Calculated properties

6H-SZn(10$\bar{1}$0) surface (space group P6$_{3}$mc), d$_{slab}$ = 11.1 Å by HSE06@PBE → VBM depth below vacuum 5.90 eV; vs measured: SZn (phase not stated): ionisation energy 7.5 eV
AgAsSr (space group P6$_{3}$/mmc), Mg on the Ag site (MgAg), sublattice concentration 1/8 by r2SCAN meta-GGA → energy of substitution 0.51 eV
yellow ITl, two-dimensional structure, layer number N = 1 by HSE06@PBE → calculated direct band gap 3.410 eV; vs measured: bulk ITl (Cmcm): band gap 2.8 eV
NbGa3 (space group I4/mmm), (100) surface, 3.8 Å film by DFT (PBEsol) → work function φ 4.02 eV
CoFe$_{2}$Ni (space group P4/mmm) by DFT (PBEsol) → density of electronic states g(E) within roughly 0.4 eV on either side of the Fermi level 1.088 states/eV per atom, near-E$_{F}$ spin polarization -28.13 %, isotropic shear modulus μ (Hill approximation) 72.16 GPa, E$_{VRH}$ 190.9 GPa, elastic stiffness c11 214.8 GPa, elastic stiffness c12 132.9 GPa
CaF2 (space group Fm-3m) by GW (G₀W₀@PBEsol) → calculated band-gap energy 10.45 eV; vs measured: band gap 12.5 eV
PdSi$_{2}$Ti(010) surface (space group P2$_{1}$/m), d$_{slab}$ = 3.5 Å by PW91 → density of electronic states g(E) within roughly 0.2 eV on either side of the Fermi level 0.763 states/eV per atom
beta-brass (CuZn), (110) surface, d$_{slab}$ = 10.3 Å by PBE+D3 (remark: doubtful: it includes the strain energy of another functional's geometry) → surface energy per unit area 1.80 J/m^2
Au (space group Im-3m), Mg substituting for Au, 1 in 32 by SevenNet-l3i5 (machine-learned potential) → energy of substitution -1.56 eV
Ru$_{2}$Si$_{2}$Y (space group I4/mmm) by r2SCAN+rVV10 (remark: doubtful: it includes the strain energy of another functional's geometry) → formation enthalpy -0.98 eV/atom
AlAsGaN (space group Pmm2) by r2SCAN meta-GGA (remark: doubtful) → density of electronic states g(E) within roughly 0.4 eV on either side of the Fermi level 0.106 states/eV per atom
C15 HfZn2 (space group Fd-3m), V substituting for Hf, 1 in 8 by r2SCAN meta-GGA (remark: doubtful: it includes the strain energy of another functional's geometry) → energy of substitution 0.82 eV
GeLi$_{2}$SSe$_{2}$ (space group Cc) by DFT (PBE) (remark: doubtful) → hole effective mass m$_{h}$* harmonically averaged over directions 1.374 mₑ
Sn3GeO8 (space group Immm), neutral O vacancy (site 2 of 3), 24-atom cell, from the pure elements by r2SCAN meta-GGA (remark: doubtful: it includes the strain energy of another functional's geometry) → formation energy 4.41 eV
GaAl2Sb3 (space group Cm), (010) surface, 6.5 Å film by DFT (PBE) (remark: doubtful) → work function φ 4.76 eV
CaZrAl2Pb2 (space group I4mm), (100) surface, 4.3 Å film by DFT-LDA → work function φ 3.99 eV